Simulation summary

B2 AuCd (space group Pm-3m)
functional: r²SCAN
magnetic moment: 0.0 Bohr magnetons per atom

rhombohedral Bi3Te2Se2 (space group R-3m)
functional: r2SCAN+rVV10
magnetic moment: 0.0 Bohr magnetons per atom

rhombohedral Y2NS (space group R-3m)
functional: r²SCAN
magnetic moment: 0.0 Bohr magnetons per atom

orthorhombic Ba4P (space group Fdd2)
functional: r²SCAN
magnetic moment: 0.2 Bohr magnetons per atom

hexagonal Nb2SiC (space group P6_3/mmc)
functional: r²SCAN
magnetic moment: 0.0 Bohr magnetons per atom

monoclinic thorium titanate (space group C2/m)
functional: r²SCAN
magnetic moment: 0.0 Bohr magnetons per atom

rock-salt ZrN (space group Fm-3m)
functional: vdW-DF-cx
magnetic moment: 0.0 Bohr magnetons per atom

orthorhombic RbCaZrF7 (space group Cmcm)
functional: r²SCAN
magnetic moment: 0.0 Bohr magnetons per atom

monoclinic MoPd7 (space group C2/m)
functional: r²SCAN
magnetic moment: 0.0 Bohr magnetons per atom

orthorhombic Zn2VN3 (space group Cmc2_1)
functional: r2SCAN+rVV10
magnetic moment: 0.0 Bohr magnetons per atom

tetragonal Ti2Tc3 (space group I4/mmm)
functional: r²SCAN
magnetic moment: 0.0 Bohr magnetons per atom

orthorhombic Ga5Ge (space group Cmmm)
functional: r²SCAN
magnetic moment: 0.0 Bohr magnetons per atom